DFT results

At the HSE12 level, SnSc2Se (space group R-3m) (in the Sc2GeSe lattice) shows a density of states within about 0.2 eV of the Fermi energy of 0.224 states/eV per atom and a mean Fermi velocity ⟨v_F⟩ of 6.474 10⁵ m/s.

According to r2SCAN+rVV10, CoLa2Ge (space group R3m) (in the La2CoSi lattice) has a density of states within about 0.2 eV of the Fermi energy of 0.969 states/eV per atom and a mean Fermi velocity ⟨v_F⟩ of 2.541 10⁵ m/s.

According to LDA, Mo2HfN (space group Cmmm) (in the HfTi2N lattice) has a density of states within about 0.2 eV of the Fermi energy of 0.780 states/eV per atom and a mean Fermi velocity ⟨v_F⟩ of 3.544 10⁵ m/s.

According to HSE06+D3(BJ), HfMoS3Te (space group P3m1) (at 4 GPa) has a density of states within about 0.2 eV of the Fermi energy of 0.514 states/eV per atom.

At the SOGGA11 level, CuRuCaSi2 (space group I-4m2) shows a density of states within about 0.2 eV of the Fermi energy of 0.565 states/eV per atom.

According to BEEF-vdW, Rh2Ba2Si3Ge3 (space group C2) has a density of states within about 0.2 eV of the Fermi energy of 0.427 states/eV per atom.

According to LDA, InMg5Si (space group P4/mmm) (remark: doubtful: the k-mesh, or the interpolation on it, may be too coarse) has a density of states within about 0.2 eV of the Fermi energy of 0.332 states/eV per atom.

According to PBEsol, europium(III) oxychloride (EuOCl) (space group R-3m) has a density of states within about 0.2 eV of the Fermi energy of 1.875 states/eV per atom, a spin polarization near the Fermi level of 100 % and a maximum local spin moment of 6.067 μ_B.

At the PBEsol level, ordered Sn0.125Si0.375Ge0.5 (space group R3m) shows a density of states within about 0.2 eV of the Fermi energy of 0.078 states/eV per atom.

At the HSEsol level, NbSe4 (space group P4/mcc) shows a density of states within about 0.2 eV of the Fermi energy of 0.178 states/eV per atom.

At the PBEsol+D3 level, GaSnSr2Si (space group Pm) shows a density of states within about 0.2 eV of the Fermi energy of 0.458 states/eV per atom.

At the PBEsol level, MnP-type palladium monosilicide (-1.2% equibiaxial strain in (100)) shows a density of states within about 0.2 eV of the Fermi energy of 0.278 states/eV per atom and a ⟨σ_∥⟩ (tension positive) of -3.041 GPa.